Calculated properties

rutile iron difluoride [P4$_2$/mnm], Vac$_{\mathrm{F}}$[0], 24-atom simulation cell / GGA-PBEsol (remark: doubtful: the result may have an error that comes from the set-up or the analysis) / calculated largest spacing between adjacent energy levels near the Fermi level 0.227 eV
Zn2SnGeO6 [R3], neutral O interstitial, 40-atom cell / GGA-PBE / largest atomic shift in the host crystal 0.642 angstrom